YSi₂NbO₈ in I4̄m2 was studied in PET-OMAD-S (machine-learned potential) (remark: without LO-TO splitting), where its top optical phonon equals 1039 cm⁻¹.
Pt₂CuGa in Pmmm was studied in PBEsol (remark: without LO-TO splitting), where its top optical phonon equals 216 cm⁻¹.
Ca₂CdZnTe₂Se₂ in Pmm2 was studied in MACE-MPA-0+D3(BJ) (machine-learned potential) (remark: without LO-TO splitting), where its top optical phonon equals 235 cm⁻¹.
PbGe₉ in Cm was studied in MACE-MPA-0 (machine-learned potential) (remark: without LO-TO splitting), where its top optical phonon equals 258 cm⁻¹.